In5Al2Sb7 [R3m]; PET-OMat-S (machine-learned potential); elastic stiffness c44: 15.95 GPa; Poisson's ratio (Voigt–Reuss–Hill average): 0.298; empirically estimated Vickers hardness: 2.761 GPa; aggregate compressional wave velocity VP: 3.540 km/s; isotropic aggregate VS: 1.899 km/s; elastic Debye temperature θD: 193.7 K
Cd3ZnIn2 [P4/mmm]; PET-OMat-S (machine-learned potential) (remark: doubtful: it relaxed to a cell whose proportions differ from the given one's by over 8%); elastic stiffness c44: 4.01 GPa; Poisson's ratio (Voigt–Reuss–Hill average): 0.467; aggregate compressional wave velocity VP: 2.307 km/s; isotropic aggregate VS: 0.576 km/s; elastic Debye temperature θD: 68.49 K
SrLiSi [P63/mmc]; PET-OMat-S (machine-learned potential); elastic stiffness c44: 21.17 GPa; Poisson's ratio (Voigt–Reuss–Hill average): 0.231; aggregate compressional wave velocity VP: 4.556 km/s; isotropic aggregate VS: 2.695 km/s; elastic Debye temperature θD: 304.5 K
CdZnSn2As4 [I-4]; MACE-MPA-0 (machine-learned potential); elastic stiffness c44: 25.70 GPa; Poisson's ratio (Voigt–Reuss–Hill average): 0.343; aggregate compressional wave velocity VP: 3.854 km/s; isotropic aggregate VS: 1.884 km/s; elastic Debye temperature θD: 208.0 K
ZrPd3 [I4/mmm]; PET-OMAD-S (machine-learned potential); elastic stiffness c44: 93.11 GPa; Poisson's ratio (Voigt–Reuss–Hill average): 0.316; aggregate compressional wave velocity VP: 4.987 km/s; isotropic aggregate VS: 2.589 km/s; elastic Debye temperature θD: 344.2 K
Nb4GaC2P [P-6m2]; DFT-PBEsol; elastic stiffness c44: 170.6 GPa; Poisson's ratio (Voigt–Reuss–Hill average): 0.251; aggregate compressional wave velocity VP: 7.053 km/s; isotropic aggregate VS: 4.067 km/s; elastic Debye temperature θD: 560.8 K
Pt2PdGa [P4/mmm]; PET-OMat-S (machine-learned potential); elastic stiffness c44: 57.65 GPa; Poisson's ratio (Voigt–Reuss–Hill average): 0.383; aggregate compressional wave velocity VP: 3.973 km/s; isotropic aggregate VS: 1.733 km/s; elastic Debye temperature θD: 235.1 K
NbMoCuAl3 [R3m]; PET-OMAD-S (machine-learned potential); elastic stiffness c44: 90.99 GPa; Poisson's ratio (Voigt–Reuss–Hill average): 0.240; aggregate compressional wave velocity VP: 6.695 km/s; isotropic aggregate VS: 3.913 km/s; elastic Debye temperature θD: 531.8 K
LaGa2Sb [P4/mmm]; MACE-MPA-0 (machine-learned potential); elastic stiffness c44: 31.60 GPa; Poisson's ratio (Voigt–Reuss–Hill average): 0.312; aggregate compressional wave velocity VP: 3.587 km/s; isotropic aggregate VS: 1.876 km/s; elastic Debye temperature θD: 214.6 K
Ca3ZnAl3Ge2 [P-62m]; PET-OMat-S (machine-learned potential); elastic stiffness c44: 49.95 GPa; Poisson's ratio (Voigt–Reuss–Hill average): 0.202; aggregate compressional wave velocity VP: 5.493 km/s; isotropic aggregate VS: 3.356 km/s; elastic Debye temperature θD: 399.0 K
CsRbS [P63/mmc]; PET-OMAD-S (machine-learned potential); elastic stiffness c44: 18.12 GPa; Poisson's ratio (Voigt–Reuss–Hill average): 0.236; aggregate compressional wave velocity VP: 2.945 km/s; isotropic aggregate VS: 1.731 km/s; elastic Debye temperature θD: 176.9 K
LiNbTeO6 [R3]; PET-OMat-S (machine-learned potential); elastic stiffness c44: 112.0 GPa; Poisson's ratio (Voigt–Reuss–Hill average): 0.184; aggregate compressional wave velocity VP: 6.789 km/s; isotropic aggregate VS: 4.224 km/s; elastic Debye temperature θD: 607.8 K
InAuNiSn [P3m1]; MACE-MPA-0 (machine-learned potential); elastic stiffness c44: 37.33 GPa; Poisson's ratio (Voigt–Reuss–Hill average): 0.337; aggregate compressional wave velocity VP: 3.520 km/s; isotropic aggregate VS: 1.744 km/s; elastic Debye temperature θD: 213.4 K
BiScO3 [R3c]; DFT-PBEsol; elastic stiffness c44: 49.22 GPa; highest Γ-point phonon frequency of the simulation cell: 650.1 cm⁻¹; Poisson's ratio (Voigt–Reuss–Hill average): 0.307; aggregate compressional wave velocity VP: 4.896 km/s; isotropic aggregate VS: 2.582 km/s; elastic Debye temperature θD: 360.8 K
BaAgGaSn2 [I4mm]; PET-OMat-S (machine-learned potential); elastic stiffness c44: 28.30 GPa; Poisson's ratio (Voigt–Reuss–Hill average): 0.304; aggregate compressional wave velocity VP: 3.297 km/s; isotropic aggregate VS: 1.748 km/s; elastic Debye temperature θD: 193.0 K
Ba3Au2Cd2As4 [P-3m1]; MACE-MPA-0 (machine-learned potential); elastic stiffness c44: 24.86 GPa; Poisson's ratio (Voigt–Reuss–Hill average): 0.268; aggregate compressional wave velocity VP: 3.524 km/s; isotropic aggregate VS: 1.985 km/s; elastic Debye temperature θD: 216.0 K
PtAu2In [P4/mmm]; MACE-MPA-0 (machine-learned potential); elastic stiffness c44: 27.03 GPa; Poisson's ratio (Voigt–Reuss–Hill average): 0.415; aggregate compressional wave velocity VP: 3.266 km/s; isotropic aggregate VS: 1.246 km/s; elastic Debye temperature θD: 160.8 K
IrPdCuGa [F-43m]; HSEsol+SOC; elastic stiffness c44: 117.9 GPa; Poisson's ratio (Voigt–Reuss–Hill average): 0.339; aggregate compressional wave velocity VP: 4.942 km/s; isotropic aggregate VS: 2.440 km/s; elastic Debye temperature θD: 345.5 K
NbVAu2 [P4/mmm]; PET-OMat-S (machine-learned potential); elastic stiffness c44: 103.1 GPa; Poisson's ratio (Voigt–Reuss–Hill average): 0.332; aggregate compressional wave velocity VP: 4.209 km/s; isotropic aggregate VS: 2.114 km/s; elastic Debye temperature θD: 276.1 K
CaPdCuP2 [I-4m2]; PET-OMat-S (machine-learned potential); elastic stiffness c44: 52.48 GPa; Poisson's ratio (Voigt–Reuss–Hill average): 0.308; aggregate compressional wave velocity VP: 5.341 km/s; isotropic aggregate VS: 2.811 km/s; elastic Debye temperature θD: 368.6 K
HfIr2In [I4/mmm]; PET-OMAD-S (machine-learned potential); elastic stiffness c44: 111.8 GPa; Poisson's ratio (Voigt–Reuss–Hill average): 0.298; aggregate compressional wave velocity VP: 4.490 km/s; isotropic aggregate VS: 2.407 km/s; elastic Debye temperature θD: 313.7 K
HfAlSe [P4/nmm]; MACE-MPA-0 (machine-learned potential); elastic stiffness c44: 63.21 GPa; Poisson's ratio (Voigt–Reuss–Hill average): 0.281
TiVNb6 [P4/mmm]; PET-MAD-S 1.6 (machine-learned potential); elastic stiffness c44: 16.49 GPa; Poisson's ratio (Voigt–Reuss–Hill average): 0.418; aggregate compressional wave velocity VP: 4.439 km/s; isotropic aggregate VS: 1.665 km/s; elastic Debye temperature θD: 216.6 K
Sn8SSe3Te4 [R-3m]; DFT-PBEsol; elastic stiffness c44: 50.18 GPa; Poisson's ratio (Voigt–Reuss–Hill average): 0.262; aggregate compressional wave velocity VP: 3.829 km/s; isotropic aggregate VS: 2.176 km/s; elastic Debye temperature θD: 237.1 K
Mg2In3 [R-3m]; PET-OMat-S (machine-learned potential); elastic stiffness c44: 12.44 GPa; Poisson's ratio (Voigt–Reuss–Hill average): 0.310; aggregate compressional wave velocity VP: 3.325 km/s; isotropic aggregate VS: 1.745 km/s; elastic Debye temperature θD: 199.9 K
TiNiPd2 [P4/mmm]; PET-OMat-S (machine-learned potential); elastic stiffness c44: 109.1 GPa; Poisson's ratio (Voigt–Reuss–Hill average): 0.289; aggregate compressional wave velocity VP: 5.626 km/s; isotropic aggregate VS: 3.066 km/s; elastic Debye temperature θD: 422.4 K
Ti2PtLiIn2 [P-6m2]; MACE-MPA-0 (machine-learned potential); elastic stiffness c44: 30.45 GPa; Poisson's ratio (Voigt–Reuss–Hill average): 0.307; aggregate compressional wave velocity VP: 4.317 km/s; isotropic aggregate VS: 2.277 km/s; elastic Debye temperature θD: 292.2 K
CdHg5Se3Te3 [P3m1]; Stillinger-Weber (force field); elastic stiffness c44: 15.46 GPa; Poisson's ratio (Voigt–Reuss–Hill average): 0.336; aggregate compressional wave velocity VP: 2.984 km/s; isotropic aggregate VS: 1.483 km/s; elastic Debye temperature θD: 157.9 K
HfRu2Si2 [I4/mmm]; PET-OMat-S (machine-learned potential); elastic stiffness c44: 62.96 GPa; Poisson's ratio (Voigt–Reuss–Hill average): 0.331; aggregate compressional wave velocity VP: 5.577 km/s; isotropic aggregate VS: 2.805 km/s; elastic Debye temperature θD: 375.3 K
Co4Ti3Al [Im-3m]; DFT-PBEsol; elastic stiffness c44: 87.65 GPa; maximum local spin moment: 0.559 μB; Poisson's ratio (Voigt–Reuss–Hill average): 0.324; aggregate compressional wave velocity VP: 6.435 km/s; isotropic aggregate VS: 3.283 km/s; elastic Debye temperature θD: 473.9 K
MgRh2ZnGa2 [P-3m1]; PET-MAD-S 1.6 (machine-learned potential); elastic stiffness c44: 42.82 GPa; Poisson's ratio (Voigt–Reuss–Hill average): 0.334; aggregate compressional wave velocity VP: 4.704 km/s; isotropic aggregate VS: 2.350 km/s; elastic Debye temperature θD: 323.4 K
Al2RuCu [Fm-3m]; BEEF-vdW; elastic stiffness c44: 102.5 GPa; ħω_p (directional average): 6.311 eV; mean ρ0 × λ over crystal directions: 9.040 10⁻¹⁶ Ω m²; Poisson's ratio (Voigt–Reuss–Hill average): 0.349